Calculated properties

a mean-field microkinetic model on optB88-vdW//rev-vdW-DF2 (worse than guessing on published processes) predicts that thermally activated ALD of Ir on the (211) face of iridium by dosing (EtCp)Ir(1,3-CHD) and then O3 (doses: 10 Pa for 2 s then 100 Pa for 10 s, with 5 s purges, chd: 1,3-cyclohexadiene) (remark: this model missed its lab check; every site acts as a step edge in the model; the precursor already loosens a ligand as it lands; the model has no sink for the precursor's carbon, so any that stays limits growth; crowding rests on a rough rule; saturation is unsure, as dense layers rebuild the surface; self-limited growth, with solid IrO2 favoured) has a net Ir growth per cycle (200 °C) of 0.33 atoms/nm².